rhombohedral In<sub>2</sub>Ga<sub>2</sub>SbAsBi<sub>2</sub> in R3m
functional: PBE+D3
remark: doubtful: it includes the strain energy of another functional's geometry
formation energy referenced to the R3m phases of InGaSbBi and InGaAsBi: 5.377 meV/atom